Calculated properties

With PBEsol+D3(BJ), we obtain for ordered Si0.5Ge0.5O2 (#186) (remark: doubtful: it includes the strain energy of another functional's geometry) a ΔE_mix vs. P63/mmc SiO2 and P63/mmc GeO2 of 11.11 meV per atom. Calculations on ordered Si0.75Ge0.25O2 (#156) with revPBE+D3(BJ) (remark: doubtful: the cell and its end members may not have kept one structure) yield a ΔE_mix vs. P63/mmc SiO2 and P63/mmc GeO2 of 16.39 meV per atom.